RuO4* → RuO3* + O* on the Al-terminated RuAl(100) surface was studied in harmonic transition-state theory on optB88-vdW//rev-vdW-DF2 (remark: the same calculation in rev-vdW-DF2 missed its lab check on barriers; the surface itself rearranges; the barrier may be too low, as DFT didn't follow the whole path), where its log10 of the forward rate constant in s⁻¹ (200 °C) equals 5.3, its log10 of the forward rate constant in s⁻¹ (300 °C) equals 6.7 and its log10 of the forward rate constant in s⁻¹ (400 °C) equals 7.7. Within harmonic transition-state theory on rev-vdW-DF2, the reaction WOF4* + Si* → WOF3* + SiF* on Si-terminated tetragonal WSi2(112) (remark: this method missed its lab check on barriers) is found to have a log10 of the forward rate constant in s⁻¹ (200 °C, per site at unit coverages) of 8.5, a log10 of the forward rate constant in s⁻¹ (300 °C, per site at unit coverages) of 9.2 and a log10 of the forward rate constant in s⁻¹ (400 °C, per site at unit coverages) of 9.7. Within harmonic transition-state theory on optB88-vdW//rev-vdW-DF2, SiClI(a) → SiCl(a) + I(a) on the Si-terminated (111) face of TiSi2, Strukturbericht C54 (remark: the same calculation in rev-vdW-DF2 missed its lab check on barriers) is found to have a log10 of the forward rate constant in s⁻¹ (200 °C) of 8.1, a log10 of the forward rate constant in s⁻¹ (300 °C) of 8.9, a log10 of the forward rate constant in s⁻¹ (400 °C) of 9.5 and a log10 of the backward rate constant in s⁻¹ (300 °C, per site at unit coverages) of 8.7. the reaction C2H4* → 2 CH2* on Mo/Si-terminated tetragonal MoSi2(110) was studied in harmonic transition-state theory on r²SCAN+rVV10//rev-vdW-DF2 (remark: the same calculation in rev-vdW-DF2 missed its lab check on barriers), where its log10 of the forward rate constant in s⁻¹ (200 °C) equals -3.8, its log10 of the forward rate constant in s⁻¹ (300 °C) equals -0.7, its log10 of the forward rate constant in s⁻¹ (400 °C) equals 1.6, its log10 of the backward rate constant in s⁻¹ (300 °C, per site at unit coverages) equals -1.9 and its log10 of the reaction probability per collision from the gas (300 °C) equals -5.6. Within harmonic transition-state theory on optB88-vdW//rev-vdW-DF2, the decomposition of surface-bound CH3C(C)CH3 to surface-bound CH3C(C)CH2 and hydrogen adatom on W(110) (remark: the same calculation in rev-vdW-DF2 missed its lab check on barriers) is found to have a log10 of the forward rate constant in s⁻¹ (200 °C) of 7.6, a log10 of the forward rate constant in s⁻¹ (300 °C) of 8.5, a log10 of the forward rate constant in s⁻¹ (400 °C) of 9.1 and a log10 of the backward rate constant in s⁻¹ (300 °C, per site at unit coverages) of 3.2. the decomposition of chemisorbed or physisorbed SiH3I to surface-bound SiH2I and H on Ni/Si-terminated NiSi(111) was studied in harmonic transition-state theory on r²SCAN+rVV10//rev-vdW-DF2 (remark: the same calculation in rev-vdW-DF2 missed its lab check on barriers; DFT didn't follow the whole path), where its log10 of the forward rate constant in s⁻¹ (200 °C) equals 11.3, its log10 of the forward rate constant in s⁻¹ (300 °C) equals 11.3, its log10 of the forward rate constant in s⁻¹ (400 °C) equals 11.4, its log10 of the backward rate constant in s⁻¹ (300 °C, per site at unit coverages) equals -0.3 and its log10 of the reaction probability per collision from the gas (300 °C) equals -0.1. the reaction Ru(cymene)(chd)* + O* → Ru(cyclo[C(C(CH3)2)CHCHC(CH3)CHCH])(chd)* + OH* on Ru(0001) (chd: 1,3-cyclohexadiene, cymene: p-cymene) was studied in harmonic transition-state theory on rev-vdW-DF2 (remark: this method missed its lab check on barriers), where its log10 of the forward rate constant in s⁻¹ (200 °C, per site at unit coverages) equals -0.7, its log10 of the forward rate constant in s⁻¹ (300 °C, per site at unit coverages) equals 1.7 and its log10 of the forward rate constant in s⁻¹ (400 °C, per site at unit coverages) equals 3.4. Within harmonic transition-state theory on optB88-vdW//rev-vdW-DF2, SiFI3* → SiI3* + F* on the Si-terminated NbSi2(10-12) surface (remark: the same calculation in rev-vdW-DF2 missed its lab check on barriers; the path may rise further; only an estimate, as no saddle converged) is found to have a log10 of the forward rate constant in s⁻¹ (200 °C) of 9.3, a log10 of the forward rate constant in s⁻¹ (300 °C) of 9.9, a log10 of the forward rate constant in s⁻¹ (400 °C) of 10.3, a log10 of the backward rate constant in s⁻¹ (300 °C, per site at unit coverages) of 2.1 and a log10 of the reaction probability per collision from the gas (300 °C) of -0.8. the reaction BH2F* → BH2* + F* on Mo(111) was studied in harmonic transition-state theory on RPBE//rev-vdW-DF2, where its log10 of the forward rate constant in s⁻¹ (200 °C) equals 12.5, its log10 of the forward rate constant in s⁻¹ (300 °C) equals 12.6, its log10 of the forward rate constant in s⁻¹ (400 °C) equals 12.7, its log10 of the backward rate constant in s⁻¹ (300 °C, per site at unit coverages) equals 4.5 and its log10 of the reaction probability per collision from the gas (300 °C) equals 0.0. Cp(ads) → cyclo[CCHCHCHCH](ads) + H(ads) on the Si-terminated (110) surface of Mo3Si was studied in harmonic transition-state theory on rev-vdW-DF2 (remark: this method missed its lab check on barriers), where its log10 of the forward rate constant in s⁻¹ (200 °C) equals 4.1, its log10 of the forward rate constant in s⁻¹ (300 °C) equals 5.6, its log10 of the forward rate constant in s⁻¹ (400 °C) equals 6.7 and its log10 of the backward rate constant in s⁻¹ (300 °C, per site at unit coverages) equals 5.4. Within harmonic transition-state theory on r²SCAN+rVV10//rev-vdW-DF2, Al–Cl bond cleavage (Al(Me-amd)Cl* → Al(Me-amd)* + Cl*) on the Al/Sc termination of Al3Sc(111) (Me-amd: N,N'-dimethylacetamidinate) (remark: the same calculation in rev-vdW-DF2 missed its lab check on barriers) is found to have a log10 of the forward rate constant in s⁻¹ (200 °C) of 9.6, a log10 of the forward rate constant in s⁻¹ (300 °C) of 10.2, a log10 of the forward rate constant in s⁻¹ (400 °C) of 10.5 and a log10 of the backward rate constant in s⁻¹ (300 °C, per site at unit coverages) of 13.1. the dissociation of adsorbed SiH into adsorbed H and adsorbed Si on the Si-terminated NiSi2(111) surface was studied in harmonic transition-state theory on optB88-vdW//rev-vdW-DF2 (remark: the same calculation in rev-vdW-DF2 missed its lab check on barriers; no saddle, and the path may rise further), where its log10 of the forward rate constant in s⁻¹ (200 °C) equals 11.8, its log10 of the forward rate constant in s⁻¹ (300 °C) equals 12.0, its log10 of the forward rate constant in s⁻¹ (400 °C) equals 12.2 and its log10 of the backward rate constant in s⁻¹ (300 °C, per site at unit coverages) equals 9.5. Within harmonic transition-state theory on optB88-vdW//rev-vdW-DF2, the reaction AlFI3* → AlFI2* + I* on Al-terminated Al3Ti(110) (remark: the same calculation in rev-vdW-DF2 missed its lab check on barriers) is found to have a log10 of the forward rate constant in s⁻¹ (200 °C) of 6.4, a log10 of the forward rate constant in s⁻¹ (300 °C) of 7.5, a log10 of the forward rate constant in s⁻¹ (400 °C) of 8.3 and a log10 of the backward rate constant in s⁻¹ (300 °C, per site at unit coverages) of 0.9. Within harmonic transition-state theory on rev-vdW-DF2, the reaction SiH3N(CH3)2* → N(CH3)2* + SiH3* on Si-terminated Mo5Si3(110) (remark: this method missed its lab check on barriers; further bonds break past the saddle) is found to have a log10 of the forward rate constant in s⁻¹ (200 °C) of 6.0, a log10 of the forward rate constant in s⁻¹ (300 °C) of 7.0, a log10 of the forward rate constant in s⁻¹ (400 °C) of 7.7, a log10 of the backward rate constant in s⁻¹ (300 °C, per site at unit coverages) of 0.3 and a log10 of the reaction probability per collision from the gas (300 °C) of 0.0. the surface reaction CH2CH(ads) → C2H2(ads) + H(ads) on the Mo/N-terminated (001) plane of β-Mo2N was studied in harmonic transition-state theory on r²SCAN+rVV10//rev-vdW-DF2 (remark: the same calculation in rev-vdW-DF2 missed its lab check on barriers), where its log10 of the forward rate constant in s⁻¹ (200 °C) equals 9.6, its log10 of the forward rate constant in s⁻¹ (300 °C) equals 10.2, its log10 of the forward rate constant in s⁻¹ (400 °C) equals 10.7 and its log10 of the backward rate constant in s⁻¹ (300 °C, per site at unit coverages) equals 9.1. Within harmonic transition-state theory on optB88-vdW//rev-vdW-DF2, CH2CH* → CH2C* + H* on the Al-terminated θ-CuAl2(001) surface (remark: the same calculation in rev-vdW-DF2 missed its lab check on barriers) is found to have a log10 of the forward rate constant in s⁻¹ (200 °C) of 1.8, a log10 of the forward rate constant in s⁻¹ (300 °C) of 3.9, a log10 of the forward rate constant in s⁻¹ (400 °C) of 5.3 and a log10 of the backward rate constant in s⁻¹ (300 °C, per site at unit coverages) of 9.6. Within harmonic transition-state theory on optB88-vdW//rev-vdW-DF2, CH3C(CH)N* → CH3C(C)N* + H* on the Al-terminated Al3Ta(110) surface (remark: the same calculation in rev-vdW-DF2 missed its lab check on barriers; no saddle, as the path falls straight to the products) is found to have a log10 of the forward rate constant in s⁻¹ (200 °C) of -2.7, a log10 of the forward rate constant in s⁻¹ (300 °C) of -0.2, a log10 of the forward rate constant in s⁻¹ (400 °C) of 1.6 and a log10 of the backward rate constant in s⁻¹ (300 °C, per site at unit coverages) of 2.7. the reaction CH3CH(CH3)NC* → CH3CH(CH2)NC* + H* on Ni(111) was studied in harmonic transition-state theory on RPBE//rev-vdW-DF2, where its log10 of the forward rate constant in s⁻¹ (200 °C) equals -0.5, its log10 of the forward rate constant in s⁻¹ (300 °C) equals 1.7, its log10 of the forward rate constant in s⁻¹ (400 °C) equals 3.3 and its log10 of the backward rate constant in s⁻¹ (300 °C, per site at unit coverages) equals 8.8. Within harmonic transition-state theory on r²SCAN+rVV10//rev-vdW-DF2, the reaction TaH3(Cp)* → TaH2(Cp)* + H* on Si-terminated TaSi2(10-12) (remark: the same calculation in rev-vdW-DF2 missed its lab check on barriers; the surface itself rearranges) is found to have a log10 of the forward rate constant in s⁻¹ (200 °C) of 9.1, a log10 of the forward rate constant in s⁻¹ (300 °C) of 9.8, a log10 of the forward rate constant in s⁻¹ (400 °C) of 10.4 and a log10 of the backward rate constant in s⁻¹ (300 °C, per site at unit coverages) of 3.9. Within harmonic transition-state theory on RPBE//rev-vdW-DF2, the reaction CN* → C* + N* on Rh(111) precovered with 5.0 CH3C per nm² (1.01 nm² cell) (remark: the barrier may be too low, as DFT didn't follow the whole path) is found to have a log10 of the forward rate constant in s⁻¹ (200 °C) of -10.8, a log10 of the forward rate constant in s⁻¹ (300 °C) of -6.9, a log10 of the forward rate constant in s⁻¹ (400 °C) of -4.1 and a log10 of the backward rate constant in s⁻¹ (300 °C, per site at unit coverages) of -2.9. Within harmonic transition-state theory on r²SCAN+rVV10//rev-vdW-DF2, the reaction Ta(CH3O)* + H* → Ta* + CH3OH* on N-terminated ε-TaN(10-11) (remark: the same calculation in rev-vdW-DF2 missed its lab check on barriers; only an estimate, as no saddle converged) is found to have a log10 of the forward rate constant in s⁻¹ (200 °C, per site at unit coverages) of -23.9, a log10 of the forward rate constant in s⁻¹ (300 °C, per site at unit coverages) of -17.6, a log10 of the forward rate constant in s⁻¹ (400 °C, per site at unit coverages) of -13.2 and a log10 of the backward rate constant in s⁻¹ (300 °C, per site at unit coverages) of 4.9. Within harmonic transition-state theory on optB88-vdW//rev-vdW-DF2, the reaction Al(CH3)Cl* → Al(CH3)* + Cl* on Co(0001) (remark: the same calculation in rev-vdW-DF2 missed its lab check on barriers) is found to have a log10 of the forward rate constant in s⁻¹ (200 °C) of 11.9, a log10 of the forward rate constant in s⁻¹ (300 °C) of 12.0, a log10 of the forward rate constant in s⁻¹ (400 °C) of 12.0 and a log10 of the backward rate constant in s⁻¹ (300 °C, per site at unit coverages) of 10.2. Within harmonic transition-state theory on RPBE//rev-vdW-DF2, the reaction Al(EtCp)Cl2* → AlCl2* + (EtCp)* on Al/Co-terminated CoAl(110) (remark: the program warned about an electronic state) is found to have a log10 of the forward rate constant in s⁻¹ (200 °C) of 10.2, a log10 of the forward rate constant in s⁻¹ (300 °C) of 10.8, a log10 of the forward rate constant in s⁻¹ (400 °C) of 11.2, a log10 of the backward rate constant in s⁻¹ (300 °C, per site at unit coverages) of 8.7 and a log10 of the reaction probability per collision from the gas (300 °C) of 0.0. Within harmonic transition-state theory on RPBE//rev-vdW-DF2, the decomposition of surface-bound CH3CHCHC to surface-bound CH2CHCHC and hydrogen adatom on Ir(211) is found to have a log10 of the forward rate constant in s⁻¹ (200 °C) of 5.8, a log10 of the forward rate constant in s⁻¹ (300 °C) of 7.0, a log10 of the forward rate constant in s⁻¹ (400 °C) of 7.8 and a log10 of the backward rate constant in s⁻¹ (300 °C, per site at unit coverages) of 2.7.